Calculated properties

ordered Mg0.5Zn0.5O (No. 26), Ta replacing Mg (TaMg), an ordered alloy
functional: r2SCAN
remark: this charge state isn't settled
distance from the Ta atom to its nearest neighbour, O (charge +2): 1.93 Å
displacement of the Ta atom from the lattice site (charge +2): 0.12 Å